C3Si2 [Imma, no. 74], +2.4% biaxial strain in the (010) plane, other dimensions held by MS1 (remark: doubtful: the k-mesh, or the interpolation on it, may be too coarse) -> density of states within about 0.2 eV of the Fermi level 0.212 states/eV per atom
NbW2Mo4 [C2/m], +1.6% uniaxial strain along [001], other dimensions held by DFT-r2SCAN -> density of states within about 0.2 eV of the Fermi level 0.463 states/eV per atom, uniaxial stress, positive in tension 6.320 GPa
HfMoSi4Ta2 [Pmmm, no. 47] by rMS-RPBEl -> density of states within about 0.2 eV of the Fermi level 0.460 states/eV per atom
MgLaNi2Ga2 [P-3m1], +1.6% biaxial strain in the (0001) plane by vdW-DF3-opt2 -> density of states within about 0.2 eV of the Fermi level 0.649 states/eV per atom, energy relative to the unstrained cell 5.224 meV/atom, mean in-plane stress, positive in tension 2.982 GPa
MgPt2Ta [Fm-3m, no. 225] by AM05 -> density of states within about 0.2 eV of the Fermi level 0.709 states/eV per atom, mean Fermi velocity 4.852 10⁵ m/s
CTi [P-6m2, no. 187] by WC -> density of states within about 0.2 eV of the Fermi level 0.202 states/eV per atom
Cu2Ni2RhTa [Imm2, no. 44] by optB88-vdW -> density of states within about 0.2 eV of the Fermi level 0.662 states/eV per atom
IrRhSr2Zn4 [Amm2, no. 38], on the lattice of Ca2IrRhZn4 by DFT-HSE06 -> density of states within about 0.2 eV of the Fermi level 0.421 states/eV per atom
MgNi5 [P-62m, no. 189] by DFT (LDA) -> density of states within about 0.2 eV of the Fermi level 1.437 states/eV per atom, spin polarisation near the Fermi level -60.88 %, largest spin moment on one atom 0.421 μB, magnetocrystalline anisotropy (positive for an easy axis) 0.021 meV/atom, magnetocrystalline anisotropy per volume (positive for an easy axis) 0.293 MJ/m³, orbital moment of the most magnetic element 0.035 μB
MnP-type PdGe [Pnma], at 2.5 GPa by DFT-PBEsol -> density of states within about 0.2 eV of the Fermi level 0.236 states/eV per atom
SZr2 [P63/mmc, no. 194], at 5 GPa by DFT-r2SCAN -> density of states within about 0.2 eV of the Fermi level 0.378 states/eV per atom
InPt2 [P63/mmc, no. 194], at 15 GPa by rev-vdW-DF2 -> density of states within about 0.2 eV of the Fermi level 0.279 states/eV per atom
Rb2Sc2Bi2S [I4/mmm], on the lattice of Cs2Sc2Bi2S by rVV10 -> density of states within about 0.2 eV of the Fermi level 0.242 states/eV per atom
CoHf2Sn2Zr4 [Amm2, no. 38] by WC -> density of states within about 0.2 eV of the Fermi level 1.011 states/eV per atom
Ba2Ga3Ge [Imm2, no. 44] by MS-B86bl -> density of states within about 0.2 eV of the Fermi level 0.541 states/eV per atom
AlCaCu2 [R-3m, no. 166], on the lattice of BaCu2Al by DFT-HSE06 -> density of states within about 0.2 eV of the Fermi level 0.395 states/eV per atom, mean Fermi velocity 8.565 10⁵ m/s